DFT (r2SCAN) gives Ni6GaAs [P4/mmm, #123] a hyperbolic window width of 0.00 eV and a ⟨ε_2^inter⟩ (800–2500 nm) of 60.
DFT (r2SCAN) predicts that SbAs2P [P4mm, #99] has a hyperbolic window width of 0.69 eV and a ⟨ε_2^inter⟩ (800–2500 nm) of 127.